First-principles data

MgCd (Cmmm) / r2SCAN / magnetization M: 0.00 μB per atom
B8 BeSe / HSE06 / theoretical minimum direct energy gap: 3.30 eV [observed: BeSe (zincblende, F-43m): smallest direct gap = 5.5 eV (direct gap at zone centre)]
zinc blende SnSi / r2SCAN / density: 4.48 g/cc / energy above the convex hull of competing phases: 149 meV atom⁻¹ / cohesive energy E$_c$: 3.81 eV atom⁻¹
NbS$_2$ (R-3m) / r2SCAN+D4 / formation enthalpy: -1.19 eV atom⁻¹ [observed: NbS2 (phase not stated): formation enthalpy = -356 kJ/mol (298.15 K)]
Nb$_3$Mo$_2$TcAl$_2$ (C2) / r2SCAN / mean atomic volume: 16.0 Å3/atom
Sc$_2$HfO$_5$ (C2/c) / r2SCAN / theoretical electronic band gap: 4.64 eV
Na4NiPdC12 (P4/mmm) / HSE06 (remark: without LO-TO splitting) / highest Γ-point phonon frequency: 2193 cm-1
Rb$_2$(OH)I (P4mm) / r2SCAN+rVV10 / magnetization M: 0.00 μB per atom